{"formula": "initially bare Au(100), after adsorbing 8.9 I per nm²", "case": "removal of one surface atom as AuI2(g), 1.34 nm² cell", "xc": "RPBE//r²SCAN+rVV10", "remark": "not checked against measurements; a rebuilt layer, which a real surface needn't reach; an upper bound", "removal energy (at the easiest site found, with any ligands taken from the surface) [eV]": 0.59}
{"formula": "rutile SnO2 (110), bare to start, with adsorbed H at 9.3 per nm²", "case": "removal of one surface atom as H2O(g), 1.29 nm² surface cell", "xc": "rev-vdW-DF2//r²SCAN+rVV10", "remark": "not checked against measurements; a rebuilt layer, which a real surface needn't reach; an upper bound; sensitive to the slab's thickness", "removal energy (at the easiest site found, with any ligands taken from the surface) [eV]": 0.70}
{"formula": "Rh(100) slab, initially bare, with S surface coverage of 7.0 atoms per square nanometre", "case": "removal of one surface atom as Rh(g), 1.15 nm² surface cell", "xc": "rev-vdW-DF2//r²SCAN+rVV10", "remark": "not checked against measurements; an upper bound; its electronic state is in doubt; r2SCAN+rVV10's magnetism here may be an artefact", "removal energy (at the easiest site found, with any ligands taken from the surface) [eV]": 7.44}
{"formula": "rearranged form of hydroxylated tetragonal SrTiO3(001), SrO-ended, with OH that bridge two Sr and lattice OH, after replacing 3.3 OH per nm² by F", "case": "removal of one surface atom as SrF2(g), 1.21 nm² cell", "xc": "r²SCAN+rVV10", "remark": "not checked against measurements; an upper bound", "removal energy (at the easiest site found, with any ligands taken from the surface) [eV]": 4.79}
{"formula": "F/GaAs(110) with 13.3 F atoms nm⁻² adsorbed on the originally clean surface", "case": "removal of one surface atom as GaF3(g), 1.35 nm² surface cell", "xc": "RPBE//r²SCAN+rVV10", "remark": "not checked against measurements; a rebuilt layer, which a real surface needn't reach; an upper bound", "removal energy (at the easiest site found, with any ligands taken from the surface) [eV]": 0.60}
{"formula": "Ru(10-10) slab, initially bare, with F surface coverage of 26.2 atoms per square nanometre", "case": "removal of one surface atom as RuF5(g), 0.92 nm² surface cell", "xc": "r²SCAN+rVV10", "remark": "not checked against measurements; a rebuilt layer, which a real surface needn't reach; an upper bound; its electronic state is in doubt", "removal energy (at the easiest site found, with any ligands taken from the surface) [eV]": 2.93}
{"formula": "restructured form of adsorbate-free C54-TiSi2(001) after adsorbing 5.1 F per nm²", "case": "removal of one surface atom as TiF(g), 1.57 nm² surface cell", "xc": "rev-vdW-DF2//r²SCAN+rVV10", "remark": "not checked against measurements; a rebuilt layer, which a real surface needn't reach; an upper bound", "removal energy (at the easiest site found, with any ligands taken from the surface) [eV]": 5.90}
{"formula": "hydroxylated m-ZrO2(-111) (4.5 bridging OH/nm²) after adsorption of 0.8 HCl/nm²", "case": "removal of one surface atom as H2O(g), 1.33 nm² surface cell", "xc": "HSE06//r²SCAN+rVV10", "remark": "not checked against measurements; a rebuilt layer, which a real surface needn't reach; an upper bound", "removal energy (at the easiest site found, with any ligands taken from the surface) [eV]": 1.04}
{"formula": "initially bare ZrN(100), after replacing 1.2 N per nm² by O", "case": "removal of one surface atom as Zr(g), 0.84 nm² cell", "xc": "r²SCAN+rVV10", "remark": "not checked against measurements; an upper bound", "removal energy (at the easiest site found, with any ligands taken from the surface) [eV]": 8.20}
{"formula": "initially bare 4H-SiC(11-20), after adsorbing 22.4 H per nm²", "case": "removal of one surface atom as SiH4(g), 1.07 nm² cell", "xc": "RPBE//r²SCAN+rVV10", "remark": "not checked against measurements; a rebuilt layer, which a real surface needn't reach; an upper bound", "removal energy (at the easiest site found, with any ligands taken from the surface) [eV]": 3.25}
{"formula": "Cl/GaN(10-10) with 12.2 Cl atoms nm⁻² adsorbed on the originally clean surface", "case": "removal of one surface atom as GaCl3(g), 0.99 nm² surface cell", "xc": "rev-vdW-DF2//r²SCAN+rVV10", "remark": "not checked against measurements; a rebuilt layer, which a real surface needn't reach; an upper bound", "removal energy (at the easiest site found, with any ligands taken from the surface) [eV]": 1.61}
{"formula": "initially bare Si(111), with adatoms and rest atoms (2×2), after adsorbing 3.9 I per nm²", "case": "removal of one surface atom as SiI(g), 1.53 nm² cell", "xc": "RPBE//r²SCAN+rVV10", "remark": "not checked against measurements; a rebuilt layer, which a real surface needn't reach; an upper bound", "removal energy (at the easiest site found, with any ligands taken from the surface) [eV]": 4.16}
{"formula": "Ag(111) slab, initially bare, with O surface coverage of 1.2 atoms per square nanometre", "case": "removal of one surface atom as Ag(g), 0.86 nm² surface cell", "xc": "rev-vdW-DF2//r²SCAN+rVV10", "remark": "not checked against measurements; an upper bound", "removal energy (at the easiest site found, with any ligands taken from the surface) [eV]": 3.32}
{"formula": "W(100) slab, initially bare, with F surface coverage of 15.0 atoms per square nanometre", "case": "removal of one surface atom as WF6(g), 0.80 nm² surface cell", "xc": "rev-vdW-DF2//r²SCAN+rVV10", "remark": "not checked against measurements; an upper bound; r2SCAN+rVV10's magnetism here may be an artefact", "removal energy (at the easiest site found, with any ligands taken from the surface) [eV]": 4.64}
{"formula": "initially bare rutile-phase GeO2(110) with O replaced by F (2 F per O) at an areal density of 2.8 O nm⁻²", "case": "removal of one surface atom as GeF4(g), 1.07 nm² surface cell", "xc": "r²SCAN+rVV10", "remark": "not checked against measurements; an upper bound; sensitive to the slab's thickness", "removal energy (at the easiest site found, with any ligands taken from the surface) [eV]": 4.47}
{"formula": "Cu(100) slab, initially bare, with F surface coverage of 23.7 atoms per square nanometre", "case": "removal of one surface atom as CuF2(g), 1.01 nm² surface cell", "xc": "rev-vdW-DF2//r²SCAN+rVV10", "remark": "not checked against measurements; a rebuilt layer, which a real surface needn't reach; an upper bound", "removal energy (at the easiest site found, with any ligands taken from the surface) [eV]": 2.56}